| Crystal | Theory | Remark | Result |
|---|---|---|---|
| R-3m SnSb2Te4(0001) on C2/c ZrMo2O8(20-1) | r2SCAN+rVV10 | - | interface separation energy 0.35 J/m^2; shortest nearest-neighbor distance across the interface 2.97 Å; interface dipole barrier -0.81 eV |
| cubic CeO2 (111) covered by orthorhombic Co2Si (100) | r2SCAN+rVV10 | this method failed a lab check: work of separation | interface separation energy 2.81 J/m^2 |
| δ-Ni2Si (001) covered by fcc Au (111) | r2SCAN+rVV10 | - | interface separation energy 2.72 J/m^2; shortest nearest-neighbor distance across the interface 2.49 Å; ΔΦ (film relative to the substrate) 0.76 eV |
| Al(001) on GaN(11−20) (wurtzite structure) | r2SCAN+rVV10 | this method failed its lab check | work of interfacial separation per unit area 2.17 J/m^2; adhesion work (no more than twice the surface energy of the metal) 2.17 J/m^2; θc 36 ° |